Computed values

## 3R-CuInO₂, -1.5% [112̄0] uniaxial strain
TPSS results
calculated minimum direct band gap: 0.874 eV

## CdHgZn2Se4 in P3m1, on the lattice of CdHgZn2S4
HSE06 results
calculated E_g: 1.45 eV

## HfRuIrAl in #216
HSEsol results
calculated E_g: 0.65 eV

## stannite Cu₂ZnSnS₄, +1.5% [100] uniaxial strain
r²SCANh results
calculated minimum direct band gap: 1.030 eV
energy relative to the unstrained structure: 0.741 meV atom⁻¹
tension-positive uniaxial stress: 0.810 GPa